Computed values

Crystal	Symmetry	Case	Method	Result
LaAg2AlIn	I4mm, No. 107	superlattice period 3 + 3	LAK	electronic density of states near the Fermi level (within about 0.4 eV) 0.569 states/eV per atom
ordered Zr0.5Ti0.5TaV2Ge2	Pmm2, No. 25	superlattice period 1 + 1	PBEsol	electronic density of states near the Fermi level (within about 0.4 eV) 0.525 states/eV per atom
ordered Ta0.25Nb0.75Co	I4mm, No. 107	-	HISS	electronic density of states near the Fermi level (within about 0.4 eV) 0.462 states/eV per atom
ordered NbIrSi0.5Ge0.5	P-6m2, No. 187	-	PBEsol	electronic density of states near the Fermi level (within about 0.4 eV) 0.351 states/eV per atom; Voigt–Reuss–Hill shear modulus 108.0 GPa; E_Hill 283.6 GPa; C11 434.9 GPa; C12 261.9 GPa; C13 116.0 GPa
Cr2P	Fm-3m, No. 225	-	LDA	electronic density of states near the Fermi level (within about 0.4 eV) 1.454 states/eV per atom; spin polarization ratio near the Fermi energy 15.80 %; max. atomic spin moment ms 1.134 Bohr magnetons
TaTi	P-6m2, No. 187	superlattice period 1 + 1	vdW-DF-C09	electronic density of states near the Fermi level (within about 0.4 eV) 1.394 states/eV per atom
ordered Hf0.5Zr0.5Ge	Pmc21, No. 26	superlattice period 2 + 2	optB88-vdW	electronic density of states near the Fermi level (within about 0.4 eV) 0.312 states/eV per atom
HfNiCuAl	P-3m1, No. 164	-	r2SCAN+rVV10	electronic density of states near the Fermi level (within about 0.4 eV) 0.425 states/eV per atom
CaMgCu2	P4/mmm, No. 123	-	revTPSS	electronic density of states near the Fermi level (within about 0.4 eV) 0.435 states/eV per atom
Fe2Pd4CuAg	P4/mmm, No. 123	superlattice period 1 + 1	r2SCAN	electronic density of states near the Fermi level (within about 0.4 eV) 0.569 states/eV per atom; spin polarization ratio near the Fermi energy -57.03 %; max. atomic spin moment ms 3.445 Bohr magnetons
LaCoInGaBi	Pmm2, No. 25	superlattice period 2 + 2	HSE06	electronic density of states near the Fermi level (within about 0.4 eV) 0.454 states/eV per atom
MgTaPt2	P4/mmm, No. 123	-	TPSS	electronic density of states near the Fermi level (within about 0.4 eV) 0.432 states/eV per atom